Simulation summary

Formula & System & Functional & Remark & Switching barrier Eb [meV per 4-atom cell] \\
\hline
PbSnSSe monolayer of the SnS structure type whose top side carries Sn and S and whose bottom side carries Pb and Se & fixed-lattice uniform reversal & r²SCAN & not checked against measurements & 87.42 \\
one monolayer of SiGeSe2 in the SnS structure type, oriented with Si,Se above and Ge,Se below & fixed-lattice uniform reversal & r²SCAN & not checked against measurements; the gap closes away from the polar form, so it's sensitive to the k-mesh & 771.68 \\
SnGeSSe monolayer of the SnS structure type whose top side carries Ge and S and whose bottom side carries Sn and Se & fixed-lattice uniform reversal & LDA & not checked against measurements & 128.58 \\